Simulation summary

formula & space group & system & method & remark & result \\
\hline
bixbyite yttrium oxide & - & point defect Ti$_{Y}$, charge +2, spin 1/2, on the Y site with 6 O at a mean 2.28 Å, about C1 symmetry, nucleus: Ti with 5 O at 1.85 to 2.13 Å, part of the defect, 2.93 Å from the atom with the most spin & DD-PBE0 on HSE06 geometries & transition-metal guests' couplings missed their lab check & A$_{iso}$(⁴⁷Ti) 1.61 MHz; A$_{dip}$(⁴⁷Ti) (A∥ = A$_{iso}$ + 2A_dip) 0.19 MHz \\
wurtzite aluminum nitride & No. 186 & Li$_{Al}$-Ti$_{Al}$ associate, charge +1, spin 1, about C1 symmetry, nucleus: Ti with 4 N at 1.84 to 1.94 Å, part of the defect, 5.0 Å from the atom with the most spin & HSE06 & transition-metal guests' couplings missed their lab check; the ground state is unsure & A$_{iso}$(⁴⁷Ti) -0.26 MHz; A$_{dip}$(⁴⁷Ti) (A∥ = A$_{iso}$ + 2A_dip) 0.05 MHz \\
monoclinic hafnium oxide & No. 14 & S$_{O}$-Ti$_{Hf}$ associate, charge -1, spin 1/2, on the O site with 3 Hf at a mean 2.08 Å, about C1 symmetry, nucleus: Ti with 5 O at 1.91 to 2.20 Å and 1 S at 2.31 Å, part of the defect and with the most spin & PBEsol on HSE06 geometries & transition-metal guests' couplings missed their lab check; much of the isotropic part may be the PAW potential's error; the orbital term is left out, and may be large & A$_{iso}$(⁴⁷Ti) 23.4 MHz \\
anatase titanium dioxide & No. 141 & point defect Ni$_{Ti}$, charge +1, spin 1/2, about Cs symmetry, nucleus: Ti with 6 O at 1.93 to 1.98 Å, 5.55 Å from the atom with the most spin & HSE06 & hardly checked against measurements for such a metal; a lower, rearranged state exists & A$_{iso}$(⁴⁷Ti) 0.58 MHz; A$_{dip}$(⁴⁷Ti) (A∥ = A$_{iso}$ + 2A_dip) 0.11 MHz \\
zircon-type hafnium silicate & - & Si$_{Hf}$-Ti$_{Hf}$ associate, charge -1, spin 1/2, about Cs symmetry, nucleus: Ti with 7 O at 1.97 to 2.21 Å, part of the defect and with the most spin & PBEsol on HSE06 geometries & transition-metal guests' couplings missed their lab check; much of the isotropic part may be the PAW potential's error; the orbital term is left out, and may be large & A$_{iso}$(⁴⁷Ti) 35.9 MHz \\
rock-salt magnesium oxide & - & Al$_{Mg}$-Ti$_{Mg}$ associate, charge 0, spin 3/2, about C2v symmetry, nucleus: Ti with 6 O at 2.23 to 2.24 Å, part of the defect and with the most spin & r²SCAN on HSE06 geometries & transition-metal guests' couplings missed their lab check; much of the isotropic part may be the PAW potential's error; the orbital term is left out, and may be large; in a test radical the isotropic part was over 25% off the all-electron value & A$_{iso}$(⁴⁷Ti) 7.70 MHz \\
tetragonal strontium titanate & - & point defect Os$_{Ti}$, charge 0, spin 1, about C1 symmetry, nucleus: Ti with 6 O at 1.89 to 2.02 Å, 3.94 Å from the atom with the most spin & DD-PBE0 on HSE06 geometries & hardly checked against measurements for such a metal; some of the distortion may be the host's own & A$_{iso}$(⁴⁷Ti) 1.08 MHz; A$_{dip}$(⁴⁷Ti) (A∥ = A$_{iso}$ + 2A_dip) -0.09 MHz \\